Crystal & Symmetry & Case & Method & Result \\
\hline
GeO6Si2 & C222 & +1% biaxial strain in the (100) plane & DFT-PBEsol & longest distance from Ge to its first shell of neighbours 1.737 Å; strain normal to the (100) plane -0.980 % \\
orthorhombic NiGe & Pnma & -1.5% uniaxial strain along [001] & DFT (LDA) & longest distance from Ge to its first shell of neighbours 2.448 Å; mean transverse strain 0.489 % \\
GeO7SiY2 & Cm & -1.5% uniaxial strain along [001] & DFT-r2SCAN & longest distance from Ge to its first shell of neighbours 1.751 Å; mean transverse strain 0.531 % \\
ordered Sn0.25Ge0.625Si0.125 & Pm & +1.5% uniaxial strain along [100] & DFT-PBEsol & longest distance from Ge to its first shell of neighbours 2.634 Å; mean transverse strain -0.336 % \\
Ge2STe & Cm & -3% uniaxial strain along [010] & DFT-PBEsol & longest distance from Ge to its first shell of neighbours 3.090 Å; mean transverse strain 1.036 % \\
Ca2GePd2 & Fdd2 & +1% biaxial strain in the (100) plane & DFT-PBEsol & longest distance from Ge to its first shell of neighbours 2.517 Å; strain normal to the (100) plane -0.981 % \\
ordered NiGe0.5Si0.5 & Pmn2_1 & -1% biaxial strain in the (001) plane & DFT-PBEsol & longest distance from Ge to its first shell of neighbours 2.718 Å; strain normal to the (001) plane 1.129 % \\
GeMoSi7W3 & Amm2 & -1.5% biaxial strain in the (010) plane & DFT-r2SCAN & longest distance from Ge to its first shell of neighbours 2.651 Å; strain normal to the (010) plane 0.746 % \\